yttrium oxytelluride in I4/mmm, -1.6% (110) biaxial strain | DFT-PBEsol (remark: doubtful) | lattice contribution to the c-axis thermal conductivity at 300 K: 3.377 W m⁻¹ K⁻¹
ZnHg2Cd2Se5 in R3m, +2.4% (10-10) biaxial strain | PET-OMat-S (machine-learned potential) (remark: without LO-TO splitting) | highest optical phonon frequency at Γ: 194 cm^-1
Mg5TaO6 in C2/m | DFT (r2SCAN) (remark: doubtful: a missing or small moment may come from starting with too little spin, or none) | E_form: -2.41 eV atom⁻¹
Ti2SSeTe2 in P3m1 | PBEsol+DMFT | largest long-lived d-shell local moment in the paramagnetic state: 0.101 μ_B | largest equal-time local magnetic moment of any d shell: 1.514 μ_B | quasiparticle mass renormalization: 1.155
TiNbRu3Ga in Amm2 | MACE-MPA-0 (machine-learned potential) | lowest zone-center optical phonon frequency (negative if imaginary): 123.2 cm^-1
Al2SiGeTe6 in Cm | DFT (r2SCAN) | conduction-band effective mass: 0.44 mₑ
Al3Cu4Rh in P3m1 | DFT-PBEsol (remark: without LO-TO splitting) | highest optical phonon frequency at Γ: 373 cm^-1
V3S2 in I4/mmm | r2SCAN+D3(BJ)-ATM | E_form: -0.89 eV atom⁻¹